| Formula | Space group | System | Functional | Remark | Harmonic mean of the directional hole effective masses [m_e] |
|---|---|---|---|---|---|
| copper diphosphide | #14 | [010], [001] shear strain component = +1.5% | DFT (LDA) | doubtful | 0.359 |
| Al₃Ga₄ScN₈ | #6 | - | mBJ | - | 0.855 |